Compound, System, Method, Remark, Result
(101) surface of α-cristobalite SiO2 with 4.9 fluorine atoms per square nanometer, "etch step (*O)3SiF + COF2(g) → (*O)2SiF2 + *OCOF (COF2 breaking the Si-O back bond), simulation box with 1.63 nm² in-plane area", HSE06-D3(BJ)//r2SCAN+rVV10, not checked against measurements, E_ads = E(surface + reactant) − E(surface) − E(reactant) -0.24 eV; reaction energy from separated reactants to product 0.35 eV; E(product) − E(separated reactants) at the best site found 0.31 eV
a-HfO2 with an areal fluorine density of 6.7×10¹⁴ cm⁻², "ligand transfer F* + Zn(CH3)2 → CH3* + ZnF(CH3), which hands CH3 to a top Hf atom (originally bonded to 5 F and 1 O), periodic surface cell, 1.19 nm² in area", RPBE//r2SCAN+rVV10, "not checked against measurements; one patch of a glass that a learned potential made; the surface is metastable, as it has a lower form", "E_ads of the reactant prior to reaction (more negative = stronger binding) 0.40 eV; reaction energy ΔE = E(separated products) − E(separated reactants) 1.21 eV; reaction energy with products still adsorbed, relative to the separated reactants 0.86 eV; reaction energy of the product desorption step 0.35 eV"
"unpassivated, adsorbate-free Si(001) surface, 2×1", "reaction SiH2Cl2(g) → SiHCl2* + H* (dissociative adsorption; SiHCl2 goes to the Ge atom and H to the Si atom) at neighbouring atoms of two dimers in one row (bare Si and bare Ge), slab model with a 2.36 nm² lateral cell", HSE06-D3(BJ)//r2SCAN+rVV10, not checked against measurements, "adsorption energy before reaction, E(adsorbed) − E(separated) -0.60 eV"
"Si(100)-(2×1), with one Cl on each dimer atom", "etch step Cl2(g) → Cl (held as an anion, near the surface but with no covalent bond to it) + Cl (on the site's own Si and its neighbour Ge), with the surface's Si-Ge (the named bond) parted (the first reaction of Cl2 near the Si-Ge dimer bond of (*Ge)2(*GeCl)SiCl; Ge in place of three of the site's Si neighbours), 1.18 nm² cell", r2SCAN+rVV10, not checked against measurements, E_ads of the reactant prior to reaction (more negative = stronger binding) -0.21 eV; reaction energy from the separated reactants to the product -0.18 eV
"monolayer MoS2, with one top S in 16 missing", "etch step HF(g) → F (on 1 Mo) + H (on 2 Mo) (HF splitting its H-F bond, starting over Mo and S), simulation box with 1.40 nm² in-plane area", RPBE//r2SCAN+rVV10, not checked against measurements, E_ads = E(surface + reactant) − E(surface) − E(reactant) 0.03 eV; reaction energy from separated reactants to product 0.61 eV
"unpassivated, adsorbate-free Ge(001) surface, 2×1", "reaction GeH4(g) → GeH3* + H* (dissociative adsorption; GeH3 goes to the Sn atom and H to the Ge atom) at neighbouring atoms of two dimers in one row (bare Ge and bare Sn), slab model with a 2.56 nm² lateral cell", rev-vdW-DF2//r2SCAN+rVV10, not checked against measurements, "adsorption energy before reaction, E(adsorbed) − E(separated) -0.30 eV; reaction energy relative to the separated reactants -0.82 eV"
"4H-polytype SiC, (0001) surface with bilayer steps, remaining dangling bonds terminated by H", "reaction SiH2(g) → SiH2* (addition to dangling bonds; the Si atom bridges the two sites) at two neighbouring atoms of a step's edge (bare C and bare C), slab model with a 2.62 nm² lateral cell", ωB97M-V//r2SCAN+rVV10, not checked against measurements; a structure isn't fully relaxed; one of the step's bonds has already formed, "adsorption energy before reaction, E(adsorbed) − E(separated) -3.85 eV"
clean InP(001)-2×4 with mixed dimers, "reaction CBr4(g) → CBr3* + Br* (dissociative adsorption; CBr3 goes to the In atom and Br to the P atom) at the two atoms of one dimer (bare In and bare P), 2.77 nm² cell", ωB97M-V//r2SCAN+rVV10, not checked against measurements, "adsorption energy before reaction, E(adsorbed) − E(separated) -0.52 eV; reaction energy relative to the separated reactants -1.43 eV; E(product, best site found) − E(separated reactants) -2.79 eV"